Calculated properties

rev-vdW-DF2 gives α-stannous selenide a longest Se–X distance (X = first-shell neighbor) of 2.836 Å.